{"compound": "Sn2In2Pt15Th", "space_group": "P2/m", "method": "r²SCAN", "formation energy from the elements [eV per atom]": -0.55}
{"compound": "W2MgC3", "space_group": "C2/m", "method": "r²SCAN", "formation energy from the elements [eV per atom]": 0.13}
{"compound": "LaSr7Si16", "space_group": "P6/mmm", "method": "r²SCAN+rVV10", "formation energy from the elements [eV per atom]": -0.42}
{"compound": "CsTlAg2Mn6Te8", "space_group": "Pmc21", "method": "r²SCAN+rVV10", "formation energy from the elements [eV per atom]": -0.56}